{"formula": "As for Si in plane 1 (site 7, with 4 Ti and 3 Si as neighbours) at a contact of amorphous Ti0.50Si0.50 on Si, wide sample 1", "xc": "PET-MAD (a learned potential, unrelaxed)", "E_seg (bulk → site) [eV]": 0.0462}
{"formula": "tin impurity at germanium site 4 (layer 1, surrounded by 2 Ti and 2 Si atoms) in wide sample 5 of the junction between Si0.5Ge0.5 and amorphous Ti0.50(Si,Ge)0.50", "xc": "r²SCAN (our DFT code, on VASP's structure)", "E_seg (bulk → site) [eV]": -0.409, "ΔSBH for electrons [eV]": -0.0148}
{"formula": "a-Ti0.50(Si,Ge)0.50/Si0.5Ge0.5 contact sample #21 with Si-site Sb (plane 1, site #1, neighbors 1 × Ti, 3 × Ge, 1 × Si)", "xc": "r²SCAN (VASP, relaxed, spin orbit: False)", "E_seg (bulk → site) [eV]": -1.08, "ΔSBH for electrons [eV]": -0.0592, "volume change on adding the dopant [Å^3]": 16.1}
{"formula": "aluminum incorporated in the film on the silicon site surrounded by 7 titanium and 1 silicon atoms (site 5) in sample 9 of silicon contacted with amorphous Ti0.50Si0.50", "xc": "PET-MAD (a learned potential, unrelaxed)", "E_seg (bulk → site) [eV]": 0.0945}
{"formula": "substitutional B on Ge site 5 in plane 1 of the Si0.5Ge0.5/amorphous Ti0.50(Si,Ge)0.50 interface (4 Ti and 2 Ge neighbors, wide sample 9)", "xc": "HSE06 with spin–orbit coupling", "E_seg (bulk → site) [eV]": 0.228, "ΔSBH for electrons [eV]": 0.0834}
{"formula": "In-doped a-Ti0.50Si0.50/Si contact (sample 16, dopant on Si site 1 in plane 2, with 4 Si neighbors)", "xc": "PET-MAD (a learned potential, unrelaxed)", "E_seg (bulk → site) [eV]": -0.23}
{"formula": "Sb impurity occupying Si site 5 in layer 1 of an amorphous Ti0.50Si0.50 contact to Si (1 Ti and 4 Si neighbors, wide sample 6)", "xc": "PET-MAD (a learned potential, unrelaxed)", "E_seg (bulk → site) [eV]": -0.0848}
{"formula": "P for Si in the film (site 9, with 4 Ti, 1 Ge and 1 Si as neighbours) at a contact of amorphous Ti0.50(Si,Ge)0.50 on Si0.5Ge0.5, sample 6", "xc": "r²SCAN (VASP, relaxed)", "E_seg (bulk → site) [eV]": -1.43, "ΔSBH for electrons [eV]": 0.0129, "volume change on adding the dopant [Å^3]": -0.642}
{"formula": "B-doped a-Ti0.50Si0.50/Si contact (sample 10, dopant on Si site 2 in plane 3, with 4 Si neighbors)", "xc": "r²SCAN (our DFT code, unrelaxed)", "E_seg (bulk → site) [eV]": -0.453, "ΔSBH for electrons [eV]": 0.580}
{"formula": "S for Si in the film (site 2, with 5 Ti and 1 Si as neighbours) at a contact of amorphous Ti0.50Si0.50 on Si, wide sample 8", "xc": "r²SCAN (VASP, relaxed, k points: 3)", "E_seg (bulk → site) [eV]": -3.17, "ΔSBH for electrons [eV]": 0.00578, "volume change on adding the dopant [Å^3]": 2.45}
{"formula": "substitutional gallium impurity at the Si0.5Ge0.5/amorphous Ti0.33(Si,Ge)0.67 junction (sample 4, atomic plane 2, germanium site 4, adjacent to 1 titanium, 3 germanium and 1 silicon atoms)", "xc": "r²SCAN (VASP, relaxed)", "E_seg (bulk → site) [eV]": -0.873, "ΔSBH for electrons [eV]": 0.256, "volume change on adding the dopant [Å^3]": -0.947}
{"formula": "Se_Si in the film at the a-Ti0.50Si0.50/Si interface (wide sample 3, site 6, coordination: 7 Ti, 2 Si)", "xc": "HSE06 with spin–orbit coupling", "E_seg (bulk → site) [eV]": -1.27, "ΔSBH for electrons [eV]": 0.0476}
{"formula": "substitutional As on Si site 1 (1 Ge and 3 Si neighbours) in plane 5 of the a-Ti0.50(Si,Ge)0.50/Si0.5Ge0.5 contact (wide sample 2)", "xc": "HSE06 with spin–orbit coupling", "E_seg (bulk → site) [eV]": -0.645, "ΔSBH for electrons [eV]": -0.511}